Relaxed structures from a DFT study of a vacancy of Ge next to a vacancy of Ge in Ge (Fd-3m)

They can include metastable forms and reference structures, such as a clean host or a free molecule. Learned potentials proposed many of the starting structures, and made any amorphous part.

A periodic cell (Ge254, net moment 2 μB), relaxed in r2SCAN:
254
Lattice="-11.352 11.352 11.352 11.352 -11.352 11.352 11.352 11.352 -11.352" pbc="T T T"
Ge 12.766 9.935 -9.932
Ge 14.189 8.512 -8.511
Ge 11.344 11.356 -8.518
Ge 12.77 7.094 -7.09
Ge 9.92 9.941 -7.102
Ge 8.514 5.681 -5.677
Ge 14.195 5.667 -5.663
Ge 11.347 8.515 -5.677
Ge 8.475 11.361 -5.717
Ge 7.095 4.26 -4.259
Ge 9.936 7.094 -4.256
Ge 7.089 9.941 -4.27
Ge 12.77 9.928 -4.255
Ge 9.91 12.771 -4.28
Ge 7.09 15.604 -4.265
Ge 12.809 4.248 -4.215
Ge 15.612 7.077 -4.238
Ge 2.835 2.836 -2.836
Ge 8.518 2.839 -2.836
Ge 14.263 2.845 -2.757
Ge 19.828 2.839 -2.8
Ge 17.029 5.639 -2.801
Ge 5.676 5.682 -2.844
Ge 11.363 5.668 -2.83
Ge 2.838 8.514 -2.835
Ge 8.514 8.515 -2.843
Ge 14.195 8.501 -2.829
Ge 11.341 11.349 -2.85
Ge 5.672 11.357 -2.843
Ge 2.843 14.186 -2.843
Ge 1.413 1.423 -1.413
Ge 4.255 4.26 -1.422
Ge 9.94 4.252 -1.414
Ge 1.421 7.095 -1.419
Ge 7.095 7.097 -1.422
Ge 12.808 7.054 -1.41
Ge 4.259 9.935 -1.421
Ge 9.942 9.921 -1.422
Ge 1.42 12.773 -1.421
Ge 7.097 12.768 -1.422
Ge 4.253 15.612 -1.422
Ge 12.851 1.411 -1.344
Ge 18.301 1.646 -1.271
Ge 15.833 4.112 -1.273
Ge 8.519 0.005 0.004
Ge 19.786 0.074 -0.008
Ge 5.676 2.839 -0.001
Ge 11.372 2.835 0.003
Ge 14.263 5.596 -0.007
Ge 2.835 5.674 0.003
Ge 8.518 5.674 -0.001
Ge 5.676 8.514 0.001
Ge 11.374 8.491 0.001
Ge 2.834 11.349 -0.001
Ge 8.52 11.345 0
Ge 0 14.19 0.001
Ge 5.677 14.191 0
Ge 2.83 17.035 0
Ge 14.337 0.148 0.229
Ge 18.299 4.109 1.19
Ge 7.097 -1.417 1.417
Ge 12.808 -1.381 1.42
Ge 18.373 -1.339 1.427
Ge 4.256 1.418 1.421
Ge 9.95 1.416 1.423
Ge 21.264 1.422 1.417
Ge 12.85 4.183 1.427
Ge 1.413 4.252 1.416
Ge 7.098 4.26 1.422
Ge 4.257 7.095 1.42
Ge 9.956 7.072 1.419
Ge 15.611 7.074 1.417
Ge 1.412 9.927 1.42
Ge 7.101 9.926 1.419
Ge 12.772 9.929 1.42
Ge -1.42 12.771 1.42
Ge 4.255 12.77 1.419
Ge 1.412 15.616 1.419
Ge 16.802 0.145 2.693
Ge 14.335 2.61 2.691
Ge 8.511 -2.838 2.838
Ge 19.827 -2.797 2.83
Ge 5.677 -0.003 2.841
Ge 2.834 2.841 2.841
Ge 8.519 2.834 2.833
Ge 19.785 2.846 2.763
Ge 11.393 5.638 2.83
Ge 17.036 5.595 2.763
Ge -0.013 5.668 2.833
Ge 5.675 5.683 2.845
Ge 2.835 8.512 2.839
Ge 8.525 8.504 2.842
Ge 14.194 8.506 2.834
Ge -0.003 11.349 2.839
Ge 5.678 11.349 2.842
Ge 11.349 11.351 2.841
Ge -2.832 14.19 2.845
Ge 2.835 14.193 2.842
Ge 8.511 14.188 2.841
Ge -0.011 17.04 2.842
Ge 5.673 17.026 2.841
Ge 14.174 -2.838 2.853
Ge 11.351 -0.016 2.854
Ge 18.441 -4.244 4.249
Ge 15.607 -1.382 4.22
Ge 12.807 1.418 4.22
Ge 18.373 1.411 4.177
Ge -1.461 4.248 4.218
Ge 15.6 4.182 4.176
Ge 9.945 4.252 4.249
Ge 12.778 7.083 4.25
Ge 7.094 -4.257 4.255
Ge 12.766 -4.263 4.261
Ge 4.256 -1.425 4.263
Ge 9.926 -1.423 4.261
Ge 1.414 1.418 4.255
Ge 7.097 1.421 4.255
Ge 4.256 4.264 4.264
Ge 1.413 7.094 4.258
Ge 7.098 7.105 4.27
Ge -1.421 9.928 4.258
Ge 4.256 9.935 4.262
Ge 9.931 9.933 4.262
Ge -4.251 12.771 4.264
Ge 1.42 12.77 4.262
Ge 7.089 12.775 4.263
Ge -1.409 15.612 4.269
Ge 4.26 15.604 4.263
Ge 14.198 5.637 5.634
Ge 8.517 -5.672 5.67
Ge 14.19 -5.678 5.676
Ge 5.678 -2.85 5.688
Ge 11.349 -2.84 5.679
Ge 17.024 -2.82 5.658
Ge 2.837 -0.003 5.678
Ge 8.511 0 5.677
Ge 14.174 -0.015 5.676
Ge -0.024 2.838 5.653
Ge 5.675 2.839 5.676
Ge 11.37 2.834 5.658
Ge 17.025 2.835 5.655
Ge -2.846 5.668 5.664
Ge 2.834 5.688 5.687
Ge 8.518 5.677 5.675
Ge 0 8.515 5.68
Ge 5.675 8.537 5.7
Ge 11.352 8.51 5.675
Ge -2.826 11.349 5.686
Ge 2.842 11.357 5.685
Ge 8.505 11.357 5.689
Ge -5.676 14.189 5.676
Ge 0.022 14.189 5.7
Ge 5.678 14.193 5.694
Ge 7.11 -7.08 7.096
Ge 12.773 -7.095 7.095
Ge 9.935 -4.255 7.093
Ge 15.606 -4.245 7.084
Ge 7.094 -1.417 7.095
Ge 12.766 -1.423 7.101
Ge 4.256 1.42 7.096
Ge 9.944 1.416 7.084
Ge 15.605 1.416 7.077
Ge 1.406 4.26 7.085
Ge 7.097 4.258 7.093
Ge 12.779 4.252 7.082
Ge -1.421 7.094 7.091
Ge 4.257 7.119 7.118
Ge 9.931 7.099 7.096
Ge 15.609 7.072 7.071
Ge -4.254 9.921 7.085
Ge 1.426 9.941 7.108
Ge 12.765 9.933 7.096
Ge 7.085 9.972 7.137
Ge -7.095 12.77 7.096
Ge -1.396 12.771 7.118
Ge 4.259 12.774 7.117
Ge 9.914 12.775 7.114
Ge 11.358 -5.672 8.51
Ge 8.517 -2.832 8.51
Ge 5.673 -0.002 8.516
Ge 11.351 0 8.517
Ge -2.84 2.839 8.51
Ge 2.83 2.838 8.507
Ge 8.519 2.839 8.508
Ge -5.676 5.674 8.51
Ge 0.001 5.681 8.514
Ge 5.676 5.68 8.516
Ge 11.353 5.676 8.509
Ge -2.834 8.515 8.514
Ge 8.506 8.526 8.522
Ge 14.186 8.504 8.502
Ge -5.677 11.345 8.507
Ge 11.339 11.357 8.523
Ge 2.846 8.556 8.553
Ge 0.041 11.361 8.553
Ge 5.683 11.427 8.596
Ge 9.932 -7.079 9.918
Ge 7.11 -4.257 9.918
Ge 4.26 -1.424 9.939
Ge 9.933 -1.416 9.933
Ge 1.412 1.419 9.926
Ge 7.098 1.418 9.93
Ge -1.417 4.26 9.932
Ge 4.253 4.26 9.931
Ge 9.935 4.258 9.93
Ge -4.255 7.097 9.932
Ge 1.427 7.108 9.939
Ge 7.09 7.103 9.938
Ge 12.758 7.105 9.93
Ge -7.096 9.926 9.926
Ge -1.407 9.941 9.939
Ge 9.891 9.971 9.942
Ge -4.254 12.768 9.931
Ge 4.248 10.014 10.008
Ge 11.334 -8.511 11.349
Ge 5.679 -2.856 11.349
Ge 11.34 -2.85 11.349
Ge 2.835 -0.003 11.349
Ge -8.518 11.349 11.349
Ge 8.476 -5.714 11.351
Ge 8.512 -0.002 11.355
Ge 0 2.838 11.352
Ge 5.677 2.838 11.351
Ge -2.833 5.682 11.352
Ge 2.843 5.682 11.356
Ge 8.512 5.68 11.351
Ge -5.677 8.514 11.352
Ge 0.018 8.532 11.356
Ge 5.673 8.535 11.355
Ge 11.328 8.536 11.353
Ge 9.914 -4.275 12.767
Ge 7.089 -1.425 12.768
Ge -1.42 1.419 12.771
Ge 4.255 1.419 12.773
Ge -4.255 4.26 12.773
Ge 1.42 4.259 12.769
Ge 7.097 4.26 12.774
Ge -7.096 7.095 12.771
Ge -1.408 7.107 12.774
Ge 4.253 7.113 12.774
Ge 9.91 7.118 12.771
Ge 8.505 -2.851 14.185
Ge 5.678 -0.003 14.193
Ge 2.834 2.839 14.193
Ge -0.001 5.673 14.19
Ge 5.672 5.681 14.185
Ge 7.085 -4.299 15.57
Ge 4.256 -1.423 15.607
Ge 1.412 1.418 15.615
Ge -1.419 4.257 15.607
Ge 4.259 4.259 15.607
Ge 5.675 -2.862 17.005
Ge 2.835 -0.001 17.03
Ge -0.012 2.841 17.04

A periodic cell (Ge254, charge -3, net moment 1 μB), relaxed in r2SCAN:
254
Lattice="-11.352 11.352 11.352 11.352 -11.352 11.352 11.352 11.352 -11.352" pbc="T T T"
Ge 12.768 9.934 -9.93
Ge 9.93 12.766 -9.929
Ge 12.766 7.096 -7.097
Ge 9.926 9.929 -7.098
Ge 14.189 5.678 -5.677
Ge 11.353 8.521 -5.673
Ge 8.52 11.356 -5.672
Ge 5.679 14.189 -5.674
Ge 9.921 7.096 -4.271
Ge 7.091 9.927 -4.268
Ge 5.674 5.678 -2.846
Ge 11.345 5.677 -2.844
Ge 8.516 8.519 -2.841
Ge 5.678 11.351 -2.841
Ge 2.835 19.865 -2.837
Ge 1.419 1.42 -1.421
Ge 4.258 4.256 -1.42
Ge 9.931 4.255 -1.418
Ge 15.61 4.258 -1.42
Ge 7.094 7.096 -1.421
Ge 12.768 7.1 -1.422
Ge 4.255 9.931 -1.421
Ge 9.943 9.946 -1.422
Ge 7.104 12.771 -1.422
Ge 4.258 15.608 -1.421
Ge 2.839 0.001 0.003
Ge -0.001 2.837 0.003
Ge 5.678 2.834 0.004
Ge 11.352 2.832 -0.001
Ge 17.029 2.833 0.004
Ge 2.835 5.677 0.002
Ge 8.509 5.674 0.003
Ge 14.188 5.675 0.002
Ge 5.675 8.513 0.002
Ge 11.349 8.516 0.003
Ge 2.835 11.354 -0.001
Ge 8.526 11.36 0.005
Ge 5.683 14.191 0
Ge 2.836 17.029 0.002
Ge 7.101 -1.421 1.425
Ge 4.255 1.421 1.428
Ge 9.93 1.418 1.425
Ge 15.603 1.408 1.413
Ge 1.419 4.255 1.428
Ge 7.089 4.259 1.429
Ge 12.767 4.255 1.423
Ge -1.418 7.096 1.423
Ge 4.256 7.094 1.427
Ge 9.93 7.095 1.422
Ge 1.415 9.934 1.422
Ge 7.099 9.935 1.42
Ge 4.258 12.772 1.418
Ge 1.41 15.607 1.418
Ge 2.841 -2.83 2.847
Ge 0.003 0.006 2.85
Ge 5.681 0.002 2.844
Ge 11.356 -0.006 2.834
Ge 17.026 -0.017 2.83
Ge 8.51 2.836 2.846
Ge 14.19 2.832 2.837
Ge 0.004 5.68 2.85
Ge 11.344 5.672 2.846
Ge 2.834 8.514 2.848
Ge 8.507 8.509 2.847
Ge -0.012 11.358 2.835
Ge 5.676 11.35 2.843
Ge 2.835 14.189 2.838
Ge -0.012 17.031 2.833
Ge -2.827 2.837 2.853
Ge 2.844 2.845 2.856
Ge 5.668 5.672 2.856
Ge 15.592 -1.452 4.22
Ge -1.448 15.606 4.233
Ge 7.102 -4.255 4.254
Ge 4.255 -1.402 4.275
Ge 9.932 -1.418 4.258
Ge 1.424 1.428 4.282
Ge 7.085 1.428 4.273
Ge 12.765 1.418 4.259
Ge 18.445 1.412 4.255
Ge -1.395 4.254 4.285
Ge 4.255 4.259 4.294
Ge 9.916 4.262 4.274
Ge 15.608 4.255 4.258
Ge -4.243 7.096 4.268
Ge 1.433 7.083 4.279
Ge 7.087 7.095 4.277
Ge 12.768 7.095 4.26
Ge -1.416 9.929 4.264
Ge 4.261 9.926 4.27
Ge 9.934 9.935 4.255
Ge 1.415 12.766 4.26
Ge 7.103 12.776 4.251
Ge 4.259 15.611 4.253
Ge -2.863 17.031 5.649
Ge 5.681 -2.837 5.674
Ge 11.361 -2.848 5.66
Ge 17.022 -2.848 5.651
Ge 2.854 0.033 5.713
Ge 8.514 -0.001 5.676
Ge 14.19 -0.017 5.658
Ge 5.682 2.839 5.715
Ge 11.344 2.836 5.679
Ge 0.044 2.86 5.733
Ge -2.811 5.679 5.7
Ge 2.848 5.682 5.73
Ge 8.481 5.661 5.708
Ge 14.187 5.674 5.68
Ge -5.673 8.519 5.674
Ge 0.01 8.507 5.691
Ge 5.657 8.493 5.709
Ge 11.343 8.509 5.682
Ge 2.834 11.339 5.687
Ge -2.842 11.356 5.67
Ge 8.511 11.35 5.678
Ge -0.016 14.189 5.665
Ge 5.678 14.19 5.674
Ge 4.255 -4.251 7.096
Ge 9.935 -4.255 7.088
Ge 15.602 -4.265 7.077
Ge 1.42 -1.402 7.104
Ge 7.09 -1.414 7.1
Ge 12.765 -1.421 7.089
Ge -1.405 1.426 7.106
Ge 9.916 1.428 7.105
Ge 15.605 1.41 7.087
Ge -4.246 4.253 7.1
Ge 12.761 4.259 7.101
Ge -7.093 7.096 7.095
Ge -1.363 7.072 7.14
Ge 9.912 7.095 7.102
Ge -4.246 9.927 7.099
Ge 1.44 9.901 7.124
Ge 7.091 9.928 7.098
Ge -1.417 12.764 7.097
Ge 4.259 12.769 7.093
Ge -4.263 15.605 7.084
Ge 1.412 15.608 7.089
Ge 4.226 1.488 7.172
Ge 1.507 4.234 7.206
Ge 7.019 4.312 7.171
Ge 4.301 7.045 7.18
Ge 8.516 -8.514 8.512
Ge 5.679 -5.674 8.511
Ge 11.356 -5.678 8.505
Ge 2.842 -2.827 8.52
Ge 8.515 -2.837 8.509
Ge 14.191 -2.841 8.505
Ge 0.028 0.033 8.536
Ge 5.682 0.02 8.508
Ge 11.345 0.002 8.509
Ge -2.817 2.85 8.529
Ge 8.474 2.839 8.507
Ge 14.186 2.834 8.511
Ge -5.668 5.678 8.515
Ge 11.333 5.672 8.522
Ge -2.813 8.504 8.519
Ge 8.48 8.493 8.532
Ge 0.008 11.335 8.516
Ge 5.67 11.345 8.52
Ge -5.674 11.351 8.512
Ge 11.347 11.35 8.513
Ge -2.841 14.189 8.51
Ge 2.834 14.185 8.513
Ge 0.11 5.7 8.603
Ge 2.82 8.439 8.569
Ge 5.448 5.449 8.741
Ge 3.082 3.027 8.764
Ge 9.936 -7.093 9.931
Ge 7.093 -4.251 9.934
Ge 12.767 -4.254 9.93
Ge 4.253 -1.391 9.937
Ge 9.914 -1.402 9.934
Ge 12.761 1.421 9.935
Ge 1.473 1.494 9.918
Ge -1.366 4.251 9.943
Ge 9.896 4.259 9.934
Ge 7.009 7.044 9.888
Ge -4.24 7.087 9.94
Ge 12.762 7.094 9.934
Ge -7.093 9.931 9.935
Ge -1.382 9.9 9.95
Ge 4.264 9.903 9.925
Ge 9.919 9.926 9.928
Ge -4.249 12.762 9.937
Ge 1.424 12.759 9.938
Ge 7.096 12.769 9.93
Ge 7.017 1.488 9.964
Ge 1.669 6.905 10.178
Ge 5.425 3.026 11.108
Ge 5.669 -2.827 11.347
Ge 11.343 -2.83 11.349
Ge 8.476 0.032 11.336
Ge 11.334 2.846 11.346
Ge 8.46 5.682 11.342
Ge 0.077 8.445 11.321
Ge 2.841 11.323 11.349
Ge 8.514 -5.674 11.352
Ge 2.83 0.03 11.36
Ge 0.084 2.889 11.397
Ge -2.802 5.674 11.351
Ge 5.62 8.439 11.369
Ge -5.667 8.511 11.351
Ge 11.341 8.514 11.355
Ge -2.821 11.335 11.351
Ge 8.502 11.339 11.355
Ge 1.647 4.485 12.544
Ge 4.011 6.904 12.521
Ge 4.272 1.493 12.717
Ge 6.983 4.234 12.682
Ge 7.065 9.9 12.749
Ge 7.101 -7.096 12.778
Ge 4.26 -4.252 12.773
Ge 1.424 -1.413 12.766
Ge 7.086 -1.402 12.77
Ge -1.386 1.44 12.753
Ge 9.907 1.428 12.766
Ge -4.24 4.261 12.763
Ge -7.092 7.098 12.774
Ge -1.381 7.094 12.778
Ge 9.91 7.083 12.757
Ge 1.412 9.912 12.778
Ge 2.793 2.888 14.106
Ge 8.456 2.86 14.145
Ge 0.075 5.622 14.114
Ge 5.587 5.7 14.08
Ge 2.868 8.445 14.113
Ge 5.681 -5.675 14.197
Ge 2.834 -2.836 14.192
Ge 8.511 -2.831 14.188
Ge 0.002 0.005 14.188
Ge 5.654 0.032 14.162
Ge -2.819 2.838 14.183
Ge -5.667 5.674 14.185
Ge -2.822 8.504 14.181
Ge 8.498 8.507 14.179
Ge 4.259 -1.406 15.599
Ge 1.436 1.44 15.576
Ge 7.083 1.426 15.594
Ge -1.387 4.272 15.577
Ge 4.247 4.251 15.556
Ge 1.412 7.094 15.57
Ge 7.05 7.072 15.553
Ge 2.832 0.007 17.016
Ge 0.006 2.838 17.008
Ge 5.661 2.85 17.007
Ge -2.822 5.671 17.011
Ge 2.838 5.674 16.992
Ge 1.417 -1.417 18.443
Ge -1.414 1.424 18.439
Ge 4.26 1.419 18.437
Ge -4.25 4.261 18.439
Ge 1.426 4.261 18.429
Ge 2.838 2.839 19.858
